{"formula": "Au5Cu3", "sg": "P4/mmm", "case": "(110) slab, 6.0-Å-thick slab", "xc": "r²SCAN", "remark": "doubtful", "density of states N(E) averaged over approximately EF ± 0.2 eV [states/eV per atom]": 0.319}